Calculated properties

Formula; Space group; Case; Method; Remark; Result
symmetric [12̄10]-tilt grain boundary on (101̄3) in hcp Ru; -; T = 0 K, tension ⊥ GB, fixed transverse cell, 44-site bicrystal, min. width 2.7 Å, GB–GB distance 13 Å, E_cut = 450 eV; r2SCAN; "not checked against measurements; usually a few % past an instability"; ideal tensile strength (maximum normal stress) 37.4 GPa
Cu; #225; ordered Zr-for-Cu substitution (1 per 16 Cu sites), neutral Fmmm Cu₁₅Zr cell, [110] uniaxial tensile loading, all other stresses relaxed to zero; r2SCAN; "not checked against measurements; earlier instabilities weren't tested"; "theoretical tensile strength, taken at the first true-stress peak 3.44 GPa; nominal tensile strain at the stress maximum 6.2 %; change in ideal tensile strength relative to the pure host -36.7 %"
tetragonal TaAl₃; #139; D0₂₂, [101] uniaxial-stress tension (transverse and shear stresses zero); r2SCAN; this method missed its lab check; "theoretical tensile strength, taken at the first true-stress peak 21.2 GPa; ideal strength normalized by Young's modulus 0.076"